r2SCAN meta-GGA gives hcp Hf (P63/mmc) a DOS at E_F with SOC of 0.64 per eV per atom and a cohesion energy calculated with SO coupling of 6.02 eV per atom. Experiment gives it a cohesive energy of 148 kcal/mol, or 6.418 eV per atom (α, A3, heat of sublimation at 298 K).
r2SCAN+rVV10 predicts that LaHfSe3 (C2/m) has a DOS at E_F with SOC of 0.35 per eV per atom.
r2SCAN meta-GGA predicts that Sc3HfRh4 (R-3m) has a DOS at E_F with SOC of 0.59 per eV per atom and a cohesion energy calculated with SO coupling of 5.92 eV per atom.
r2SCAN+rVV10 predicts that TlAm2Cl6 (P-31m) has a DOS at E_F with SOC of 1.17 per eV per atom.
r2SCAN meta-GGA predicts that Sn₂RhY (Cmcm, #63) has a DOS at E_F with SOC of 0.38 per eV per atom.
r2SCAN meta-GGA gives Zn₃MnHf₄ (P4/mmm, #123) a DOS at E_F with SOC of 0.36 per eV per atom and a cohesion energy calculated with SO coupling of 4.18 eV per atom.
r2SCAN meta-GGA predicts that In₄Au₃Ba₂Sb (P4̄m2, #115) has a DOS at E_F with SOC of 0.40 per eV per atom.
r2SCAN meta-GGA gives CuPtCa₂ (Amm2, #38) a DOS at E_F with SOC of 0.35 per eV per atom and a cohesion energy calculated with SO coupling of 3.89 eV per atom.
r2SCAN meta-GGA predicts that IrLaSr (P2₁/m, #11) has a DOS at E_F with SOC of 0.40 per eV per atom.
r2SCAN meta-GGA gives GaPtRhZr (I4̄m2, #119) a DOS at E_F with SOC of 0.13 per eV per atom.
r2SCAN meta-GGA predicts that Co₆Nb₆Ta (R3̄m, #166) has a DOS at E_F with SOC of 0.91 per eV per atom and a cohesion energy calculated with SO coupling of 5.75 eV per atom.
r2SCAN meta-GGA gives Sn₂Au₁₅Ca₂ (R3̄m, #166) a DOS at E_F with SOC of 0.35 per eV per atom.